Computed values

Task: estimate the r2SCAN meta-GGA result for trigonal HfTaV intermetallic (space group P3m1).
Answer: density of states within about 0.4 eV of the Fermi level 0.860 states/eV per atom, spin polarisation near the Fermi level -21.82 % and largest spin moment on one atom 1.856 μB

Q: What does r2SCAN meta-GGA give for a (010)-oriented surface of monoclinic BaCuSbSe₃ (space group P2₁/m) (8.2 Å slab)?
A: The ionization potential is 4.22 eV.

Q: What does DFT (PBEsol) give for a scandium-for-tantalum substitution in WC-type tantalum nitride (1 in every 18 substituted)?
A: The substitution energy is 0.06 eV.

Task: estimate the CHGNet 0.3.0 (machine-learned potential) result for rhombohedral Li₃MoO₃F₃ (space group R3).
Answer: volume 10.9 Å³ per atom

Q: What does r2SCAN meta-GGA give for a neutral gallium-on-vanadium antisite (site 1 of 2) in tetragonal V₅RuGa₂ intermetallic (space group P4̄m2) (32-atom supercell, elemental reference states)?
A: The defect formation energy is 0.33 eV.

Task: estimate the r2SCAN meta-GGA result for a (001)-oriented surface of monoclinic nickel metavanadate (space group C2/c) (5.3 Å slab).
Answer: net moment 0.22 μB per atom

Task: estimate the HSE06+D3(BJ) result for a nitrogen-for-sulfur substitution in monoclinic antimony sulfoiodide (space group C2/m) (1 in every 12 substituted).
Answer: theoretical widest gap near the Fermi level 1.998 eV and theoretical gap between filled and empty levels 0.000 eV
When undoped SbSI (phase not stated) is measured, the band gap is 1.8 eV (indirect, microrods).

Task: estimate the HSEsol result for CaMg8Y3 (space group P3m1).
Answer: density of states within about 0.4 eV of the Fermi level 0.733 states/eV per atom

Q: What does HSEsol give for a neutral oxygen-site vacancy in matlockite-type bismuth oxybromide (periodic cell with 24 atoms)?
A: The theoretical widest gap near the Fermi level is 2.194 eV and the theoretical gap between filled and empty levels is 2.194 eV.
As measured, undoped BiOBr (P4/nmm) has an optical gap of 2.72 eV (powder, Kubelka-Munk plot, indirect (exponent 1/2), UV-vis diffuse reflectance).

Q: What does r2SCAN meta-GGA give for Pb substituting for In (site 4 of 4) in In4Ga4As7Sb (space group Pm) (1 in 8)?
A: The theoretical gap between filled and empty levels is 0.000 eV.

Task: estimate the DFT (PBEsol) result for a (101̄1)-oriented surface of 4H hexagonal silver (6.6 Å slab).
Answer: density of states within about 0.2 eV of the Fermi level 0.331 states/eV per atom

Q: What does DFT (PBEsol) give for a (112̄0)-oriented surface of hexagonal calcium mercury oxide CaHgO₂ (space group P6₃/mmc) (8.9 Å slab)?
A: The theoretical band gap is 2.16 eV.

Q: What does r2SCAN meta-GGA give for a (101̄0)-oriented surface of trigonal tantalum tungsten nitride TaWN (space group P31m) (18.0 Å slab)?
A: The surface energy is 2.65 J/m².

Q: What does MS-PBEl give for S substituting for As in InAl3AsSb3 (space group P1) (1 in 4)?
A: The substitution energy is 0.58 eV.

Q: What does DFT (PBEsol) give for cubic Ti₆PtIn intermetallic (space group Pm3̄)?
A: The density of states within about 0.4 eV of the Fermi level is 1.193 states/eV per atom.

Q: What does r2SCAN50 give for a tellurium-for-sulfur substitution (site 1 of 4) in monoclinic Li₂CoGeS₄ (space group Pc) (1 in every 16 substituted)?
A: The theoretical widest gap near the Fermi level is 5.482 eV, the theoretical gap between filled and empty levels is 5.482 eV, the net spin moment of the cell is 12 μB and the largest spin moment on one atom is 2.754 μB.

Task: estimate the DFT-LDA result for a neutral silicon-site vacancy (site 1 of 4) in H-type lanthanum disilicate (44-atom supercell, elemental reference states) (remark: doubtful: it includes the strain energy of another functional's geometry).
Answer: defect formation energy 12.00 eV

Q: What does BEEF-vdW give for tetragonal LaGaAl₃ intermetallic (space group I4mm)?
A: The theoretical band gap is 0.00 eV.

Q: What does HSE06 hybrid DFT give for Ba3SrV2O8 (space group Amm2)?
A: The net moment is 0.14 μB per atom.

Task: estimate the HSE06 hybrid DFT result for a neutral copper-site vacancy (next to 2 Cu and 6 Sn) in monoclinic AuCu₆Sn₅ intermetallic (space group Pm) (24-atom supercell, elemental reference states) (remark: doubtful: it includes the strain energy of another functional's geometry).
Answer: defect formation energy 0.53 eV

Q: What does vdW-DF-cx give for Sb substituting for S (next to 3 Zr) in ZrSnS2Se2 (space group P3m1) (1 in 8)?
A: The theoretical gap between filled and empty levels is 0.000 eV.

Task: estimate the rev-vdW-DF2 result for TiNbWAl5 (space group P4/mmm).
Answer: density of states within about 0.4 eV of the Fermi level 0.571 states/eV per atom

Q: What does TM give for orthorhombic WMo intermetallic (space group Amm2)?
A: The density of states within about 0.4 eV of the Fermi level is 0.572 states/eV per atom.

Task: estimate the DFT (PBEsol) result for hexagonal RbAlPH (space group P6₃mc).
Answer: elastic constant C33 56.78 GPa, elastic constant C44 25.51 GPa, Poisson's ratio (Hill average) 0.237, longitudinal speed of sound in a polycrystal 5.180 km/s, transverse speed of sound in a polycrystal 3.042 km/s and elastic Debye temperature 362.1 K